LiNbO3 in R3c, LiNbO3-type structure, in compression along [10-10], other stresses relaxed
functional: RPBE
σ_true (compression positive) at compressive strain ε = 12%: 23.5 GPa
σ_true (compression positive) at compressive strain ε = 14%: 28.4 GPa
σ_true (compression positive) at compressive strain ε = 16%: 33.5 GPa

gaseous Co(OAc)2, name: bis(acetato)cobalt
functional: B2GP-PLYP-D3(BJ)//ωB97X-D3(BJ)
electronic energy difference E(doublet) − E(quartet): 0.69 eV

reaction Ru(C2H5)Cp(CO)2* + O* → Ru(C2H4)Cp(CO)2* + OH* on Ru(0001) precovered with 7.5 O per nm², supercell area of 1.59 nm²
functional: harmonic transition-state theory on optB88-vdW//rev-vdW-DF2
remark: the same calculation in rev-vdW-DF2 missed its lab check on clean surfaces' barriers; an adsorbed state may be short-lived; may be too fast, as any rise to the separated fragments isn't counted
base-10 logarithm of the per-site forward rate constant in s⁻¹ at 200 °C and unit coverages: -2.4
base-10 logarithm of the per-site forward rate constant in s⁻¹ at 300 °C and unit coverages: 0.4
base-10 logarithm of the per-site forward rate constant in s⁻¹ at 400 °C and unit coverages: 2.3

4H-SiC in P6_3mc, substitutional W on the Si site, 4H polytype, quasi-cubic Si site, charge q = 0, spin moment 2 μB
functional: r2SCAN + T-matrix
remark: not checked against measurements; leaves out scattering by the defect's spin or reorientation
phonon frequency at the scattering resonance: 2.8 THz

H-terminated Si(111) (one H per top Si atom) with 1.7 H per nm² additionally adsorbed, 1.15 nm² supercell
functional: HSE06//r2SCAN+rVV10
remark: a rebuilt layer, which a real surface needn't reach; r2SCAN+rVV10 missed its lab check on level shifts
E_vac(modified) − E_vac(unmodified), each relative to the potential deep in the slab: 0.14 eV

the reaction Hf(NH2)Cl2* → HfCl2* + NH2* on Hf/N-terminated HfN(100)
functional: harmonic transition-state theory on rev-vdW-DF2
remark: this method missed its lab check on barriers; the program warned about an electronic state
base-10 logarithm of the per-site reverse rate constant in s⁻¹ at 300 °C and unit coverages: 9.0

gaseous NHBr⁻, in loosely held pieces, anion of: bromohydridonitrogen
functional: ωB97M-V//ωB97X-D3(BJ)
lowest-energy spin multiplicity: 3

pair of neutral B and Mn atoms in vacuum, state: lowest found, energy reference: free atoms
functional: scalar-relativistic LDA
remark: not checked against measurements
E_int at R = 0.1 Å: 9051.3 eV
E_int at R = 0.125 Å: 6333.8 eV
E_int at R = 0.15 Å: 4645.0 eV
E_int at R = 0.2 Å: 2696.6 eV
E_int at R = 0.25 Å: 1668.1 eV
E_int at R = 0.3 Å: 1087.8 eV

beta-Si3N4, substitutional Ge on the N site, N site with 3 Si ligands, mean bond length 1.73 Å, net spin moment 0 μB when the charge is +1 and 1 μB when it is 0
functional: DD-r2SCAN
remark: one charge is never the lowest (negative U); such values missed their lab check
free-to-bound emission linewidth at 0 K (electron capture in charge state +1): 0.58 eV
full width at half maximum of the emission band at 0 K for hole capture at charge 0: 0.44 eV

H⁻ formation from gaseous HfH3Cl by electron-induced ion-pair dissociation, leaving HfH2Cl⁺
functional: CCSD(T)//ωB97X-D3(BJ)
remark: not checked against measurements
thermochemical onset at 0 K: 10.04 eV

HfO2 in P42/nmc, interstitial Pd
functional: DD-RSH-CAM
remark: this charge state isn't settled
nearest-neighbour Pd–O distance, charge state +4: 1.94 Å
nearest-neighbour Pd–O distance, charge state +2: 1.94 Å
nearest-neighbour Pd–O distance, charge state +1: 2.12 Å
nearest-neighbour Pd–O distance, charge state 0: 2.14 Å
nearest-neighbour Pd–O distance, charge state -1: 2.19 Å

gaseous BF3(SMe2)⁻, doublet, in loosely held pieces, anion of: (dimethyl sulfide)trifluoroboron
functional: ωB97X-D3(BJ)
zero point energy (ZPE): 2.227 eV